Computed values

compound  symmetry  system  functional  remark  energy relative to the Pmm2 ordering [meV/atom]
SiSSe  P2221, No. 17  -  DFT-LDA  -  -12.71
Mg2HgZnSeTe3  P1, No. 1  -  vdW-DF-C09  doubtful: it includes the strain energy of another functional's geometry  -10.39
ScCoBC  Pm, No. 6  Pm order with 33% unlike pairs  AM05  doubtful: it includes the strain energy of another functional's geometry  -15.09
ordered InAs0.25Sb0.75  Amm2, No. 38  -  HSE  doubtful: it includes the strain energy of another functional's geometry  3.798